Calculated properties

DFT-PBEsol run on K2HfF4BrCl [Cm] (remark: doubtful: the cell and its end members may not have kept one structure) finished: mixing energy relative to K2HfF4Cl2 and K2HfF4Br2 in the C2/m structure = 3.069 meV per atom